Formula & Theory & Remark & E$_{m}$(Ti_Ru–V_Ru) [eV] \\
\hline
Ti diffusion in Ru (bulk) & RPBE & the same calculation in r2SCAN missed its lab check & 2.13 \\